DFT results

According to DD-PBE0 on HSE06 geometries, a tin vacancy (V_Sn) in rutile O₂Sn (charge -3, spin 1/2, about C1 symmetry, nucleus: Sn with 6 O at 2.01 to 2.08 Å, 2.06 Å from the atom with the most spin) has an atomic spin population (Voronoi partitioning) of -0.007 electrons.
At the transition-state theory on r²SCAN+rVV10 level, the reaction OH* + ethanedithiol → C2H5S2* + H2O (ethanedithiol = 1,2-ethanedithiol) on a-HfO₂ with a surface OH coverage of 6.7 per nm² (1.19 nm² slab cell, gas phase at 10 Pa) (remark: not checked against measurements; one patch of a glass that a learned potential made; the product isn't quite the equation's) shows an Ea for desorption of the gaseous product (Arrhenius, 250 °C) of 0.47 eV, a log10 of the product desorption prefactor in s⁻¹ (250 °C) of 16.6 and a common logarithm of k_des in s⁻¹ for the volatile product at 250 °C of 12.1.